Within DFT (PBEsol), a (11-20) slab of rhombohedral MgLa2VO6 (R-3, #148) (8.3 Å thick film) is found to have a total magnetic moment per atom of 0.10 μB per atom. Within DFT (PBEsol), a neutral V_{Mn} center in orthorhombic Mn2Ni5Si (Pbam, #55) (32-site supercell) is found to have a DOS near EF (about ±0.4 eV) of 0.595 states/eV per atom, a spin polarisation near the Fermi level of 8.58 %, a net spin magnetic moment per cell of 32.47 μ_B and a largest single-site spin moment (m_max) of 3.306 μ_B. Within DFT (LDA), orthorhombic Hf2TaMoSi2 (Pmn2_1, #31) is found to have a DOS near EF (about ±0.4 eV) of 0.308 states/eV per atom. An As_{S} center (site 2 of 2) in a sheet of ZrS2I2 (1/12 substitution) was studied in hybrid DFT (HSE06), where its E_vac − E_CBM equals 4.84 eV. A Hf_{Zr} center in monoclinic Ti3Zr2C2N3 (C2/m, #12) (doped with 16.7% hafnium) was studied in DFT (r2SCAN), where its lattice parameter along the a axis equals 10.42 Å, its lattice parameter b equals 3.139 Å, its c-axis lattice parameter equals 7.676 Å, its doped-site bond distance d_avg, averaged over the 6 nearest neighbours equals 2.231 Å and its change in average atomic volume equals -0.357 %. A (110) slab of elpasolite cesium sodium iron chloride (7.3 Å thick film) was studied in DFT (r2SCAN), where its total magnetic moment per atom equals 0.50 μB per atom. A neutral Cu vacancy in LaCu2Sb2S2O4 (I4/mmm) (44-atom cell) was studied in HSE06+D3(BJ), where its DOS near EF (about ±0.4 eV) equals 0.229 states/eV per atom. Within HISS, monoclinic CaLaPdCu (Pm, #6) is found to have a calculated band-gap energy of 0.00 eV. Within DFT (r2SCAN), a (110) slab of tetragonal Ti2CoGa (P4/mmm, #123) (7.8 Å thick film) is found to have a DOS near EF (about ±0.2 eV) of 0.896 states/eV per atom. A (100) slab of monoclinic ScBiO3 (P2_1/c, #14) (13.0 Å thick film) was studied in DFT (r2SCAN), where its calculated band-gap energy equals 3.33 eV. Within r²SCAN+rVV10, orthorhombic YCuMnTe3 (Cmcm, #63) is found to have a DOS near EF (about ±0.4 eV) of 0.090 states/eV per atom, a spin polarisation near the Fermi level of 27.28 % and a largest single-site spin moment (m_max) of 4.393 μ_B. Within DFT (r2SCAN), P substituting for Ge (site 1 of 2) in SnGe2Si13 (P-42m) (1 in 4) is found to have a lattice parameter along the a axis of 5.530 Å, a c-axis lattice parameter of 10.98 Å, a doped-site bond distance d_avg, averaged over the 4 nearest neighbours of 2.340 Å and a change in average atomic volume of -1.172 %.